Computed values

crystal & symmetry & system & method & work function [eV] \\
\hline
NaCdGe & P2_1/c & (10-1) surface plane & r2SCAN meta-GGA & 3.56 \\
LiTi4N4 & I4/m & (310) surface plane & r2SCAN meta-GGA & 2.96 \\
NiAuSn2 & P-3m1 & (10-11) surface plane, no spin & r2SCAN meta-GGA & 4.37 \\
Hf2V3Co & R-3m & (01-12) surface plane, no spin & r2SCAN meta-GGA & 3.66 \\
CaPd6Bi & P4/mmm & (112) surface plane & r2SCAN meta-GGA & 4.15 \\
LaAuSb2 & P4/nmm & (111) surface plane & r2SCAN+rVV10 & 4.08 \\
NiRh2InB & P4/mmm & (111) surface plane, no spin & r2SCAN meta-GGA & 4.94 \\
Ta2Mo & I4/mmm & (103) surface plane & r2SCAN+rVV10 & 4.88 \\
Co4Ni & I4/m & (121) surface plane & r2SCAN meta-GGA & 4.98 \\
Pr3CdN & Pm-3m & (110) surface plane & r2SCAN meta-GGA & 2.38 \\
LuRh3C & Pm-3m & (111) surface plane & r2SCAN meta-GGA & 4.70 \\
Bi3Te2Se2 & C2/m & (001) surface plane & r2SCAN+rVV10 & 4.07 \\
RbGa3 & I-4m2 & (100) surface plane & r2SCAN+rVV10 & 3.15 \\
Sc2SbTe & R-3m & (10-14) surface plane & r2SCAN meta-GGA & 3.51 \\
ZrNi2Al5 & I4/mmm & (114) surface plane, no spin & r2SCAN meta-GGA & 4.49 \\
La3MgBi5 & P6_3/mcm & (30-34) surface plane & r2SCAN+rVV10 & 3.96 \\
SrLaPd & Cmcm & (010) surface plane & r2SCAN+rVV10 & 2.46 \\
DyNiSn & Pnma & (100) surface plane, no spin & r2SCAN meta-GGA & 2.66 \\
Hf2ZrSb & Cmcm & (131) surface plane & r2SCAN meta-GGA & 4.11 \\
Sc3GaN2 & P63/mmc & (10-10) surface & r2SCAN+rVV10 & 3.07 \\
HfTi3C4 & R-3m & (01-18) surface plane & r2SCAN meta-GGA & 4.46 \\
Ba3InN & C2/m & (110) surface plane & r2SCAN meta-GGA & 2.53 \\
MnCo5Al6 & Cmmm & (110) surface & r2SCAN meta-GGA & 4.20 \\
Zr2C & P-3m1 & (01-13) surface plane & r2SCAN meta-GGA & 3.30 \\